First-principles data

Ag$_{2}$YBiTe$_{4}$ (P2/m, #10) by mBJ (remark: doubtful: the gap is so narrow that the bands may be inverted) → effective mass of electrons 0.18 mₑ
PbSbO$_{2}$I (P2$_{1}$/m, #11) by PBEsol (remark: doubtful) → effective mass of electrons 0.63 mₑ
Cd2MgS2Te (P3m1) by MS1 → effective mass of electrons 0.17 mₑ
Cs$_{2}$BaCl$_{2}$Br$_{2}$ (I4/mmm, #139) by r2SCAN → effective mass of electrons 0.43 mₑ
ordered Cd$_{0.5}$Zn$_{0.5}$S$_{0.75}$Se$_{0.25}$ (Amm2, #38) by mBJ → effective mass of electrons 0.24 mₑ
rhombohedral RbK4AuP2 (R-3m) by vdW-DF-cx → effective mass of electrons 0.26 mₑ
MgAg$_{2}$TiS$_{4}$ (I$\bar{4}$2m, #121) by PBEsol → effective mass of electrons 1.17 mₑ
BeZnCdS2Se (P21) by LDA → effective mass of electrons 0.20 mₑ
Cs$_{2}$AgAuCd$_{2}$Se$_{4}$ (C2/m, #12) by TASK → effective mass of electrons 0.42 mₑ
Ag$_{3}$AuSe$_{2}$ (R32, #155) by LDA → effective mass of electrons 0.37 mₑ
Mg$_{6}$S$_{5}$Se (P$\bar{3}$m1, #164) by r2SCAN → effective mass of electrons 0.34 mₑ
ZnIn$_{4}$P$_{4}$S (R3m, #160) by HSE06 → effective mass of electrons 0.11 mₑ
ZnPInS$_{4}$ (Imma, #74) by r2SCAN → effective mass of electrons 0.26 mₑ
LuScV$_{2}$O$_{8}$ (I$\bar{4}$, #82) by PBEsol (remark: doubtful) → effective mass of electrons 2.69 mₑ
tetragonal Li4OBrI (I4mm) by r2SCAN → effective mass of electrons 0.44 mₑ
Mg2LaTaO6 (R-3) by AM05 (remark: doubtful) → effective mass of electrons 1.52 mₑ